## one H2O molecule on free-standing graphene with a divacancy whose 4 rim atoms are replaced by O
r²SCAN+rVV10 results
remark: r2SCAN+rVV10 missed its lab check on the few such cases measured
energy relative to the free gas (at the transition state for passing through): 4.07 eV
adsorption energy (in its physisorption well, negative if bound): -0.282 eV
barrier to pass through the sheet from its physisorption well: 4.35 eV

## one CO molecule on free-standing monolayer h-BN with a triangular nine-atom hole (six B and three N) whose 9 rim atoms each carry one H
r²SCAN+rVV10 results
remark: r2SCAN+rVV10 missed its lab check on the few such cases measured; only a gas that has settled in a well meets a barrier
energy relative to the free gas (at the transition state for passing through): -0.001 eV

## one Ne atom on free-standing monolayer h-BN with a single N vacancy, the relaxed defect's two sides differ, and one is called the upper
RPBE-D3(0) on r²SCAN+rVV10 geometries results
remark: r2SCAN+rVV10 missed its lab check on the few such cases measured; partly strain, at r2SCAN+rVV10's lattice constant
energy relative to the free gas (at the transition state for passing through): 6.10 eV
barrier to pass through the sheet from its physisorption well on the upper side: 6.14 eV